When Zn₃Li₂Ge₃O₄N₄ (space group #17) (temperature: 300) is calculated with Boltzmann equation in r2SCAN, the mean fractional phonon linewidth ⟨Γ/ω⟩ at T = 300 K from r²SCAN is 0.7 % and the proportion of κL due to wave-like phonon tunnelling at 300 K (Boltzmann equation, r2SCAN) is 1.62 %.

We ran Boltzmann equation in r2SCAN on muriate of potash (space group #194) (temperature: 300) and found that its mean fractional phonon linewidth ⟨Γ/ω⟩ at T = 300 K from r²SCAN is 4.1 %.